## La4 O4 S1 Se1 in P2/m, No. 10, (001) biaxial strain, ε = +1.2%
DFT-PBE results
theoretical bandgap: 2.63 eV

## TiO2 in I4/m
HSE03 results
theoretical bandgap: 2.79 eV
expt.: TiO2 (phase not stated): band gap = 3.2 eV (bulk)